We ran r2SCAN on LaCuGa (Pnma) and found that its E_f is -0.5 eV per atom.
When Sc3EuO5 (#63) is calculated with r2SCAN, the E_f is -3.5 eV per atom.
When CsCoF4 (P4/mmm) is calculated with r2SCAN, the E_f is -2.5 eV per atom.
When SnMnLaF (#129) is calculated with r2SCAN+rVV10, the E_f is -1.9 eV per atom.
When BiSrO2I (#63) is calculated with r2SCANh, the E_f is -2.0 eV per atom.
When TaZr2C3 (#12) is calculated with PBE, the E_f is -0.8 eV per atom.
We ran r2SCANh on SnCuY3S7 (#173) and found that its E_f is -1.7 eV per atom.
When LaBa2SbO6 (#12) is calculated with PBE, the E_f is -2.6 eV per atom.
We ran r2SCAN on Zr3TiO8 (I-42m) and found that its E_f is -3.6 eV per atom.
When Mn4N3 (#221) is calculated with r2SCAN, the E_f is -0.5 eV per atom.
We ran r2SCAN on Sc2Cs3Sb3 (#189) and found that its E_f is -0.6 eV per atom.
When Zr2Np3Si4 (#14) is calculated with r2SCAN, the E_f is -0.7 eV per atom.
When YRhSn (P-62m) is calculated with r2SCAN+rVV10, the E_f is -1.0 eV per atom.
When NaFe2F6 (P1) is calculated with r2SCAN+U, the E_f is -2.7 eV per atom.
When S4As2F12 (#2) is calculated with r2SCAN+D4, the E_f is -1.8 eV per atom.
When IrMn2 (#62) is calculated with r2SCAN, the E_f is -0.4 eV per atom.